We ran optB88-vdW//rev-vdW-DF2 on the reaction Ru(cymene)(tmm)* → Ru(tmm)* + cymene* on Ru(0001) (cymene: p-cymene, tmm: trimethylenemethane) (remark: this method puts whole depositions too far uphill) and found that its reaction energy for separately adsorbed reactants and products is -2.71 eV.

We ran ωB97M-V//ωB97X-D3(BJ) on cleavage of the SbClI–Cl bond in gas-phase SbCl2I (remark: not checked against measurements) and found that its 0 K bond dissociation energy is 3.25 eV.

When Zn on Ga's site in wurtzite GaN (P63mc) is calculated with DD-RSH-CAM, the nearest-neighbour distance d_NN of Zn (neighbour: N), charge 0 is 1.98 Å, the off-center displacement of Zn (charge state 0) is 0.13 Å, the nearest-neighbour distance d_NN of Zn (neighbour: N), charge -1 is 2.02 Å and the off-center displacement of Zn (charge state -1) is 0.01 Å.

When RuCpEt(CO)2 adsorbed on hydroxylated anatase TiO2(001), with 4.7 terminal OH per nm² (coverage 0.78 per nm², intact) is calculated with r²SCAN+rVV10 (remark: the real surface's reconstruction is left out), the shortest H-bond distance r(H···O), surface-donated is 2.05 Å and the largest change in d(Ru–C) from the free to the adsorbed molecule is -0.010 Å.

We ran PBE0-D3(BJ)//ωB97X-D3(BJ) on the gas-phase dissociative electron attachment e⁻ + Zn(OH)(acac) → Zn(acac)⁻ + OH (acac: acetylacetonato) (remark: not checked against measurements) and found that its thermochemical onset at 0 K is 2.75 eV.

We ran RPBE ΔSCF on r²SCAN+rVV10 geometries on a C atom (bonded to N and 2 C; C-N 1.36 Å, C-C 1.40 to 1.41 Å) of intact adsorbed benzotriazole on (2×2)-O_fcc/Ir(111) at θ_O = 0.25 (θ = 0.98 nm⁻²) (remark: its lab check passed, but had no case like this) and found that its C 1s core-level binding energy (CLBE, Fermi-level reference, aligned to one measured peak) is 285.28 eV.

When an unsupported (100) nanosheet comprising 6 cationic layers of m-Hf0.5Zr0.5O2 (P21/c) (alternating Hf and Zr planes, 2 O adsorbed as peroxide on each surface per 27 Å² cell) is calculated with one-shot HSE06 on r²SCAN+rVV10 orbitals and geometries (remark: not checked against measurements; the k-mesh can miss a band edge), the ionisation potential averaged over the two faces is 8.73 eV, the electron affinity referenced to the mean vacuum level of the two surfaces is 4.33 eV and the computed VBM–CBM gap (counting any surface states) is 4.40 eV.

When gaseous SnCl⁻ (triplet, anion of: tin monochloride) is calculated with ωB97X-D3(BJ), the Hirshfeld atomic charge of Sn is -0.54 e, the Hirshfeld atomic charge of Cl is -0.46 e, the Sn Hirshfeld spin population is 1.90 and the Cl Hirshfeld spin population is 0.10.

When H interstitial near the m-HfO2(001)/a-SiO2 interface (6.3 Å into the amorphous SiO2 from interface 1, bonded to 1 O at charge +1, bonded to 1 Si at charge -1, Fermi level at the VBM of monoclinic HfO2, against H2 molecules) is calculated with HISS (remark: one site in one model; its depth differs with its charge; not checked against measurements), the formation energy, charge state -1 is 6.40 eV.

We ran PBE0-D3(BJ)//ωB97X-D3(BJ) on the gas-phase dissociation V(O)H2 → VH2 + O (remark: not checked against measurements) and found that its 0 K bond dissociation energy is 6.02 eV.

When polar orthorhombic (Pca21) HfO2 with Sr on 3.12% of the cation sites and compensating vacancies on 1.56% of the O sites ((111) film at -1% biaxial strain, one quasi-random Hf31SrO63 cell, uniform polarization reversal through the tetragonal structure) is calculated with r²SCAN+rVV10 (remark: the tetragonal structure is distorted), the mean anion displacement between the two polarization states, relative to the cations is 0.549 Å and the effective charge of an anion over its travel is -1.95 e.

When HCl adsorbed on bare θ-TaN(0001), ending in Ta (coverage 1.12 per nm², reacted: split into Cl (on Ta) and H (on Ta), 1 Cl-H bond opened) is calculated with rev-vdW-DF2 (remark: the same calculation in r2SCAN+rVV10 missed its lab check; the surface is metastable, as it has a lower form; other products may be lower), the E_ads for reactive adsorption from the gas phase (negative if exothermic) is -4.06 eV.

When the gas-phase dissociation MgMe(NH2)⁻ → MgMe + NH2⁻ is calculated with ωB97M-V//ωB97X-D3(BJ) (remark: not checked against measurements; the ion is at best metastable), the dissociation energy at 0 K is 2.99 eV.

We ran r²SCAN ΔSCF on r²SCAN+rVV10 geometries on a C atom (bonded to 2 H and 2 C; one of 2 alike) of intact adsorbed BuOH on hydroxylated monoclinic HfO2 (-111) facet with 2.3 terminal OH and 2.3 μ-OH groups per nm² (θ = 0.76 nm⁻²) (remark: its lab check passed, but had no case like this) and found that its C 1s BE (vs. E_vac of the adsorbate-free surface, one-point calibration to experiment) is 290.48 eV.

We ran transition-state theory on optB88-vdW//r²SCAN+rVV10 on WCl5 adsorbed on a full inhibitor layer of aniline (bound by aniline → C6H6N* + ½ H2; 4.5 per nm²) on pristine (100) surface of TiN (1.78 nm² surface unit cell) (remark: not checked against measurements; its electronic state is in doubt; the adsorbed precursor is ionized, so this holds only at about one per cell; with estimated vibrations) and found that its Arrhenius parameter E_a of molecular desorption at 400 °C is 0.74 eV, its common logarithm of k_des in s⁻¹ for the molecularly adsorbed species leaving intact at 250 °C is 9.8, its common logarithm of k_des in s⁻¹ for the molecularly adsorbed species leaving intact at 400 °C is 11.5 and its common logarithm of k_des in s⁻¹ for the molecularly adsorbed species leaving intact at 550 °C is 12.4.

When the gas-phase reaction Al3H3(CH3)6 → 3 AlH(CH3)2 is calculated with optB88-vdW//PBE0-D3(BJ) (remark: not checked against measurements), the ΔH_diss(298 K) is 237.5 kJ/mol.

When gaseous RhCp(C2H4) (name: (cyclopentadienyl)(ethylene)rhodium) is calculated with binary-encounter-Bethe (BEB) theory on Hartree-Fock orbitals with an ωB97M-V threshold (remark: not checked against measurements; Hartree-Fock's electronic state may differ from DFT's), the Maxwellian electron-impact ionization rate coefficient at T_e = 2 eV is 1.2e-15 m³/s, the Maxwellian electron-impact ionization rate coefficient at T_e = 3 eV is 6.9e-15 m³/s, the Maxwellian electron-impact ionization rate coefficient at T_e = 5 eV is 3.5e-14 m³/s and the Maxwellian electron-impact ionization rate coefficient at T_e = 10 eV is 1.6e-13 m³/s.

We ran transition-state theory on r²SCAN+rVV10 on the reaction Si-H + CH3OH → Si-OCH3 + H2 of one molecule with one Si-H bond in hydrogenated amorphous silicon carbonitride (SiCN:H) with 39% H (modelled as Si36N22C28H54) (at one 1.5 Å bond picked as typical, with the attacked Si bonded to 1 H, 1 N and 2 C, and the leaving H to 1 Si) (remark: not checked against measurements; the glass is a bond-switching model; may be several orders of magnitude too high; no tunnelling or back reaction) and found that its log₁₀ of the elementary-step rate constant in s⁻¹ once the molecule has reached the bond, at 25 °C is -21.4 and its log10 of the number of reactions per bond per second at 25 °C when equilibrated with the gas at 1 bar is -21.4.

We ran r²SCAN+rVV10 on ZrO2 in the monoclinic P21/c phase, Nb substituting on 3.12% of cation sites and N on 1.56% of anion sites (stress-free, Zr31NbO63N SQS supercell, one configuration) and found that its effective coordination number of Nb is 6.3, its mean bond distance of Nb to its bonded neighbours is 2.058 Å, its effective coordination number of Zr is 6.7, its mean bond distance of Zr to its bonded neighbours is 2.142 Å, its effective coordination number of O is 3.4 and its mean bond distance of O to its bonded neighbours is 2.140 Å.

We ran ωB97M-V/C-PCM//B3LYP-D4 on the aqueous cleavage of the Ga-O bond of Ga(OH)2(H2O)-OSi(OH)3 (a cluster model of a silicate of Ga) by water (hydrolysis pathway, in pure water, 3 extra water molecules treated explicitly) (remark: this method missed its lab check; rough, as its top isn't a saddle; the metal has fewer neighbors than in many solids, so may react far more easily than its film; the metal may hold too few waters; ωB97M-V's barriers on metals are below measured ones; forms with a further bridge, which can be much lower, were left out) and found that its Gibbs free energy barrier at 25 °C (largest rise from the reactants or any preceding minimum) is 33.4 kJ/mol and its decadic logarithm of the Eyring–Polanyi rate per bond in s⁻¹ at 25 °C in neat water is 6.9.

We ran HSE06 ΔSCF on r²SCAN geometries on the N_{Ge}-Al_{Ge} associate in diamond-cubic Ge (at the measured lattice, charge 0, atom: Al with 1 N at 2.01 Å and 3 Ge at 2.51 to 2.52 Å, part of the defect) (remark: such values missed their lab check, which had only other elements; one k-point can split like atoms by about 0.3 eV) and found that its ΔE_B(Al 2p) relative to Al_Ge (q = -1) is 1.21 eV.

When the aqueous conversion of [In(C6H8N3O2)(H2O)3]²⁺ (octahedral, singlet, ligand bound by 1 amine N, 1 carboxyl O and 1 ring N, protonated at ring N) to [In(C6H8N3O2)(H2O)4]²⁺ (pentagonal bipyramidal, singlet, ligand bound by 1 amine N, 1 carboxyl O and 1 ring N, protonated at ring N) (balanced by liquid water; ligand, in any protonation state: L-histidinate) is calculated with r²SCAN-D4/SMD//B3LYP-D4 with no outer waters (remark: not checked against measurements), the standard Gibbs energy change (ΔG°, 25 °C) is 10.4 kJ/mol.

When the reaction Al-O + NH3 → Al-NH2 + H-O of one molecule with one Al-O bond in amorphous-phase Zr2Al2O7 (single site picked for low TS energy, d(Al–O) = 1.83 Å, attacked Al coordination 5 O, leaving O coordination 2 Al + 1 Zr, angles to the bond at that O = 111°, 127°) is calculated with PBE0-D3(BJ) on r²SCAN+rVV10 geometries (remark: the same calculation in r2SCAN+rVV10 missed its lab check on reaction energies; a learned potential made the glass; other bonds change too; the search is unsure in glasses with a metal; the attacked bond doesn't fully break), the energy of the product minus that of the free molecule plus the empty glass is 0.34 eV.

When the formation of CH2C* and H* from CH2CH* on the Mo/N-terminated β-Mo2N(001) slab is calculated with r²SCAN+rVV10//rev-vdW-DF2 (remark: the same calculation in rev-vdW-DF2 missed its lab check), the forward barrier E_a,fwd, referenced to the adsorbed reactant is 0.08 eV.